Task: estimate the r2SCAN+rVV10 result for Y3ScO6 (Ia-3).
Answer: volume 14.0 Å³ per atom

Task: estimate the an optimally tuned hybrid with spin-orbit coupling result for monoclinic Pb(OH)Br (C2/m).
Answer: calculated band gap 3.91 eV

Q: What does r2SCAN+U give for Gd2Ni2O5 (Ima2)?
A: The formation energy is -2.51 eV per atom.

Q: What does r2SCAN give for monoclinic Hf<sub>2</sub>NiGe (P2<sub>1</sub>/m)?
A: The width of the hyperbolic range of photon energy is 0.00 eV, the chroma C* is 8, the lightness L* is 73, the redness a* is 5, the yellowness b* is 7 and the least plasma energy over polarisations is 2.92 eV.

Q: What does r2SCAN give for Al5Sb3Te3 (Pmm2)?
A: The volume is 31.1 Å³ per atom.

Task: estimate the r2SCAN, without spin-orbit coupling, at 300 K result for triclinic Bi<sub>3</sub>Mo<sub>2</sub>SbO<sub>12</sub> (P1).
Answer: density-of-states mass of the electrons 2.74 mₑ and density-of-states mass of the holes 4.87 mₑ

Task: estimate the PBEsol, with independent particles result for orthorhombic La<sub>3</sub>Ni<sub>2</sub>Ge<sub>2</sub> (Pbcm) (gap: HSE06, wavelength: 365, period: 100, width: 30, height: 150).
Answer: film's refractive index n at 365 nm 2.33 and film's extinction coefficient k at 365 nm 2.75

Q: What does r2SCAN give for tetragonal Ba<sub>2</sub>LaMn<sub>2</sub>O<sub>7</sub> (I4/mmm)?
A: The volume is 13.4 Å³ per atom.

Q: What does r2SCAN give for rhombohedral Zn<sub>3</sub>GaAlO<sub>6</sub> (R3m)?
A: The bulk modulus is 181 GPa.

Q: What does Boltzmann equation in r2SCAN give for tetragonal Al<sub>2</sub>SiTe (I-42d)?
A: The share of the lattice thermal conductivity that is tunnelling between modes at 300 K by the Boltzmann equation in r2SCAN is 0.67 %, the ratio of the best direction's lattice thermal conductivity to the worst's at 300 K by the Boltzmann equation in r2SCAN is 1.09, the lattice thermal conductivity in its worst direction at 300 K by the Boltzmann equation in r2SCAN is 14.81 W/(m K), the mean width of the phonons, as a share of their frequency, in r2SCAN at 300 K is 0.7 % and the mean lattice thermal conductivity at 300 K by the Boltzmann equation in r2SCAN is 15.74 W/(m K).

Q: What does HSE06 give for trigonal LiBiSnTe<sub>3</sub> (P3m1)?
A: The calculated band gap is 0.81 eV.

Task: estimate the HSE06 result for Ta2O5 (Pmmn).
Answer: lattice thermal conductivity in its best direction at 300 K by the Boltzmann equation in HSE06 19.04 W/(m K)

Q: What does r2SCAN, from the optical spectrum give for monoclinic Zr<sub>2</sub>PtSi<sub>2</sub> (C2/m)?
A: The plasma energy of the free electrons is 2.88 eV.

Task: estimate the r2SCAN+rVV10, averaged at 300 K result for orthorhombic Sr<sub>2</sub>OI<sub>2</sub> (Ibam).
Answer: mean hole mass 1.41 mₑ

Q: What does Meep, on r2SCAN+rVV10 give for orthorhombic AgAsSe (Pnma)?
A: The contrast of the mask's dense lines is 99.1 % and the mask's difference in best focus between two pitches is 6.4 nm.

Q: What does r2SCAN give for orthorhombic Ba<sub>3</sub>RhZn<sub>2</sub> (Cmcm)?
A: The net magnetic moment is 0.00 μB per atom.

Task: estimate the AMSET (on r2SCAN's bands) result for tetragonal MgCdSn<sub>2</sub>P<sub>4</sub> (I-4).
Answer: mobility of electrons in the photodiode 1378.0 cm²/(V s) and mobility of holes in the photodiode 114.0 cm²/(V s)

Q: What does r2SCAN give for the (112) face of tetragonal Ta<sub>4</sub>GaSi (I422)?
A: The work function is 4.05 eV.

Q: What does r2SCAN give for Sc2AsS (R-3m)?
A: The volume is 19.1 Å³ per atom.

Q: What does HSE06 give for rosiaite-type CaSb<sub>2</sub>O<sub>6</sub>?
A: The calculated band gap is 4.88 eV.
Experimentally, it has a band gap of 3.6 eV (layered structure).

Task: estimate the r2SCAN+rVV10 result for La4SnTe3 (I4/mmm).
Answer: bulk modulus 58 GPa

Task: estimate the r2SCAN result for rhombohedral Nd<sub>5</sub>Th<sub>3</sub>P<sub>8</sub> (R-3m).
Answer: plasma energy in r2SCAN 4.22 eV, resistivity at 300 K of a square wire 8 nm wide in r2SCAN 45.8 μΩ cm, phonon-limited resistivity at 77 K by Ziman's formula in r2SCAN 2.22 μΩ cm, Drude lifetime of the electrons at 300 K in r2SCAN 16.4 fs, rise of the phonon-limited resistivity with temperature at 300 K in r2SCAN 0.378 % per K and ratio of the highest to the lowest resistivity by direction 1.03

Q: What does r2SCAN give for the (02-21) surface of Gd2Fe17C3 (R-3m)?
A: The surface energy is 2.26 J/m².

Task: estimate the r2SCAN result for the (132) face of orthorhombic Mn<sub>5</sub>Co<sub>6</sub>As (Cmmm).
Answer: work function 4.37 eV